Calculated properties

Task: estimate the r²SCAN+rVV10 result for a free-standing (-111) film of 6 cation layers cut from monoclinic (P21/c) Hf0.5Zr0.5O2 (Hf and Zr in alternate planes, bare, doped with 1 Si for Hf per 44 Å² cell, dopants in the middle layers) (remark: not checked against measurements).
Answer: mean effective coordination number of Si 4.0, mean bond length of Si 1.672 Å, mean Bader charge of Si 3.19 e and mean change in the bond vectors far from the dopants 0.08 Å

Q: What does r²SCAN+rVV10 give for an unsupported 6-cation-layer HfO2 (001) slab cleaved from the monoclinic P21/c phase (2×1 cell, bare, doped with 1 Si for Hf per 53 Å² cell, dopants in the middle layers) (remark: not checked against measurements)?
A: The mean effective coordination number of Si is 4.9, the mean bond length of Si is 1.773 Å, the mean Bader charge of Si is 3.20 e and the mean change in the bond vectors far from the dopants is 0.05 Å.